DFT results

| crystal | space group | case | functional | remark | result |
|---|---|---|---|---|---|
| ClI₂Y₃ | - | nanosheet | MACE-MPA-0 (machine-learned potential) | - | heat of formation -1.22 eV atom⁻¹ |
| rutile WO2 | P42/mnm | (001) surface, 6.7 Å film | r²SCAN | doubtful | electronic DOS in a window of about ±0.2 eV centered on the Fermi energy 0.138 states/eV per atom |
| trigonal MoS₂Se₂W | P3m1 | point defect Br(S) (next to 3 Mo), 1 out of 8 | GGA-PBEsol | doubtful | M_tot per cell 0.048 μ_B; highest spin moment of any atom 0.015 μ_B |
| (111) L12 Fe₃Pt surface | - | 6.5 Å slab | GGA-PBE | - | electron work function 4.82 eV |
| NiPS3 | C2/m | sheet, 1 layer | DFT-LDA | not the ground state | magnetic moment per atom 0.34 μB per atom |
| orthorhombic HfN₃TiZr | Imm2 | - | GGA-PBE | - | electronic DOS in a window of about ±0.2 eV centered on the Fermi energy 0.376 states/eV per atom |
| tetragonal C₂TaV | P4/mmm | - | GGA-PBEsol | - | electronic DOS in a window of about ±0.2 eV centered on the Fermi energy 0.508 states/eV per atom; mean magnitude of the group velocity on the Fermi surface 5.173 10⁵ m/s |
| orthorhombic Hf₃O₈Ti | Immm | - | GGA-PBEsol | - | static relative permittivity 50.1 |